First-principles data

Compound, Functional, Result
2D heterostructure BiOCl/BiOI, HSE06 with r2SCAN's spin-orbit shift, theoretical E_g(BiOI) 2.01 eV; theoretical E_g(BiOCl) 3.51 eV
2D heterostructure MgBr2/HfS2, HSE06 with r2SCAN's spin-orbit shift, theoretical E_g(HfS2) 2.01 eV; theoretical E_g(MgBr2) 5.90 eV
2D heterostructure GaS/WSeTe, HSE06 with r2SCAN's spin-orbit shift, theoretical E_g(WSeTe) 1.49 eV; theoretical E_g(GaS) 3.30 eV
2D heterostructure MoSSe/WTeS, HSE06 with r2SCAN's spin-orbit shift, theoretical E_g(WTeS) 1.65 eV; theoretical E_g(MoSSe) 1.94 eV
2D heterostructure W0.5Mo0.5Se2/MoTe2, HSE06 with r2SCAN's spin-orbit shift, theoretical E_g(MoTe2) 1.37 eV; theoretical E_g(W0.5Mo0.5Se2) 1.76 eV
2D heterostructure WS2/GaTe, HSE06 with r2SCAN's spin-orbit shift, theoretical E_g(GaTe) 2.11 eV; theoretical E_g(WS2) 2.04 eV
2D heterostructure PtTeSe/MoSeS, HSE06 with r2SCAN's spin-orbit shift, theoretical E_g(MoSeS) 1.94 eV; theoretical E_g(PtTeSe) 1.13 eV
InOCl on phosphorene, HSE06 with r2SCAN's spin-orbit shift, theoretical E_g(phosphorene) 1.55 eV; theoretical E_g(InOCl) 4.25 eV
Bi2Te2S on SiH, HSE06 with r2SCAN's spin-orbit shift, theoretical E_g(SiH) 2.91 eV
BN on GaSe, HSE06 with r2SCAN's spin-orbit shift, theoretical E_g(GaSe) 2.98 eV; theoretical E_g(BN) 5.65 eV
2D heterostructure InSe/In2Se3-oct, HSE06 with r2SCAN's spin-orbit shift, theoretical E_g(In2Se3-oct) 1.50 eV; theoretical E_g(InSe) 2.39 eV
2D heterostructure GeS/MoSi2N4, HSE06 with r2SCAN's spin-orbit shift, theoretical E_g(MoSi2N4) 2.40 eV; theoretical E_g(GeS) 2.38 eV
2D heterostructure WSeS/PtTe2, HSE06 with r2SCAN's spin-orbit shift, theoretical E_g(PtTe2) 0.646 eV; theoretical E_g(WSeS) 1.90 eV
2D heterostructure CaFI/GaS, HSE06 with r2SCAN's spin-orbit shift, theoretical E_g(GaS) 3.30 eV; theoretical E_g(CaFI) 5.25 eV
2D heterostructure TiNBr/MoS2, HSE06 with r2SCAN's spin-orbit shift, theoretical E_g(MoS2) 2.07 eV; theoretical E_g(TiNBr) 1.60 eV
2D heterostructure SnSe2/BiOBr, HSE06 with r2SCAN's spin-orbit shift, theoretical E_g(BiOBr) 3.08 eV; theoretical E_g(SnSe2) 1.45 eV